DFT results

| crystal | system | theory | remark | result |
|---|---|---|---|---|
| silanol-terminated SiO2 (α-cristobalite, (101) face) with 4.9 single ≡Si–OH sites per nm² | Cl atom (in C6H18BiClSbSi2; bonded to Bi; accepting an H bond from O) of the adsorbed product of the step O-BiCl2* + Sb(SiMe3)3 → O-BiCl(Sb(SiMe3)2)* + SiMe3Cl (earlier: BiCl3 binds at O-H and loses Cl as HCl), coverage 0.61 per nm² | HSE06 ΔSCF on r²SCAN+rVV10 geometries | its lab check passed, but had no case like this; the product may have lower forms; less sure, as electrons probably drifted into a level that the hole pulls down | Cl 2p3/2 BE (vs. E_vac of the adsorbate-free surface, one-point calibration to experiment) 203.97 eV |
| (0001)-oriented α-Al2O3 with its surface hydroxylated to 15.3 bridging OH per nm² | Cl atom (bonded to W; accepting 2 H bonds from O; one of 3 alike) of intact adsorbed WOCl4, coverage 0.73 per nm² | HSE06 ΔSCF on r²SCAN+rVV10 geometries | its lab check passed, but had no case like this; a bond of the surface opens; less sure, as electrons probably drifted into a level that the hole pulls down | Cl 2p3/2 BE (vs. E_vac of the adsorbate-free surface, one-point calibration to experiment) 203.45 eV |
| clean Ta(110) surface | Cl atom (in AlCl2; bonded to Al, and to Ta of the surface) of the adsorbed product of the step AlCl3 → AlCl2* + Cl*, coverage 0.81 per nm² | r²SCAN ΔSCF on r²SCAN+rVV10 geometries | its lab check passed, but had no case like this; the product may have lower forms | Cl 2p3/2 core-level binding energy (CLBE, Fermi-level reference, aligned to one measured peak) 198.97 eV |
| clean W(110) surface | Cl atom (bonded to 3 W of the surface) of the adsorbed product of the step AlCl3 → AlCl2* + Cl*, coverage 0.88 per nm² | RPBE ΔSCF on r²SCAN+rVV10 geometries | its lab check passed, but had no case like this; the product may have lower forms | Cl 2p3/2 core-level binding energy (CLBE, Fermi-level reference, aligned to one measured peak) 199.63 eV |